Simulation summary

formula & space group & case & theory & remark & result \\
\hline
MgMn(CO3)2 & R-3 & temperature: 300 & Boltzmann equation in r2SCAN+U & without scattering by spins & mean lattice thermal conductivity at 300 K by the Boltzmann equation in r2SCAN+U 8.53 W/(m K); lattice thermal conductivity in r2SCAN+U at 300 K in the worst direction 7.60 W/(m K); ratio of the best direction's lattice thermal conductivity to the worst's at 300 K by the Boltzmann equation in r2SCAN+U 1.19 \\
PbSn3O8 & R-3 & - & r2SCAN+rVV10 & - & computed least direct gap 0.85 eV \\
NbSbO5 & Cc & temperature: 300 & Boltzmann equation in PET-MAD, on a structure that the potential relaxed and DFT didn't & - & share of the lattice thermal conductivity that is tunnelling between modes at 300 K by the Boltzmann equation in a learned potential 3.00 %; share of the heat-carrying phonons' scattering that is by four-phonon collisions at 300 K by the Boltzmann equation in a learned potential 3.0 %; free path beyond which half of the heat is carried at 300 K by the Boltzmann equation in a learned potential 58.7 nm; lattice thermal conductivity along a at 300 K by the Boltzmann equation in a learned potential 9.72 W/(m K); lattice thermal conductivity along b at 300 K by the Boltzmann equation in a learned potential 12.74 W/(m K); lattice thermal conductivity along c at 300 K by the Boltzmann equation in a learned potential 15.44 W/(m K) \\
BaSnGeSbAs & R3m & - & derived from AMSET without the carriers' screening of phonons (r2SCAN's bands fitted to HSE06's, with spin-orbit coupling), and from the phonons' Boltzmann equation (r2SCAN) & - & peak figure of merit with electrons at 300 K for the calculated lattice 0.20 \\
SrMgO2 & Pnma & - & r2SCAN & - & shear modulus 47 GPa; Young's modulus 113 GPa \\
ZnBe7O8 & C2 & - & r2SCAN & - & density 3.61 g/cm³; cohesive energy 5.93 eV/atom \\
Ta5W4B2 & P4/mbm & - & r2SCAN & - & formation energy -0.22 eV per atom \\
TlSbSeS & P-1 & - & HSE06 & - & computed least direct gap 1.42 eV \\
Li2Zr7S9 & P-6m2 & - & r2SCAN & the magnetic order is undecided & largest atomic moment 0.40 μB; magnetisation 0.05 T; size of the spin polarisation at Fermi level 34 % \\
PbSn2GeTe4 & Pm & - & Boltzmann equation in r2SCAN+rVV10 & - & share of the lattice thermal conductivity that is tunnelling between modes at 300 K by the Boltzmann equation in r2SCAN 7.38 %; ratio of the best direction's lattice thermal conductivity to the worst's at 300 K by the Boltzmann equation in r2SCAN 4.10; lattice thermal conductivity in its worst direction at 300 K by the Boltzmann equation in r2SCAN 0.39 W/(m K); mean width of the phonons, as a share of their frequency, at 300 K by the Boltzmann equation in r2SCAN 2.39 %; mean lattice thermal conductivity at 300 K by the Boltzmann equation in r2SCAN 1.01 W/(m K) \\
Nd3Bi2O2 & I4/mmm & - & r2SCAN+rVV10 & - & difference between the highest and the lowest plasma frequency 4.20 eV \\
SrCeV2O8 & I-4 & spin polarization neglected & r2SCAN+U & - & density 4.95 g/cm³ \\